[PBEsol] GaWN2 (space group P63/mmc), on the lattice of FeWN2: computed E_gap = 0.00 eV